Computed values

1. potassium chromium selenide (KCrSe) (#129): r²SCAN net spin moment 0.00 Bohr magnetons per atom
2. SrCdAsH (P4/nmm): r²SCAN net spin moment 0.00 Bohr magnetons per atom
3. BaTiSi₃O₉ (#188): r²SCAN+rVV10 net spin moment 0.00 Bohr magnetons per atom
4. sodium ruthenium phosphide (NaRuP) (#129): r²SCAN+rVV10 net spin moment 0.00 Bohr magnetons per atom